- amorphous Si3N4 with 4.3 NH2 and 4.3 NH per nm², methanesulfonic acid adsorbed, 1.16 nm² cell: ωB97M-V//r2SCAN+rVV10 (remark: not checked against measurements; one patch of a glass that a learned potential made; the slab has a lower form) adsorption energy of the intact molecule, negative when bound -1.03 eV
- clean W(110), butylphosphonic acid adsorbed, simulation cell cross-section 1.13 nm²: RPBE//r2SCAN+rVV10 (remark: not checked against measurements) adsorption energy of the intact molecule, negative when bound -0.50 eV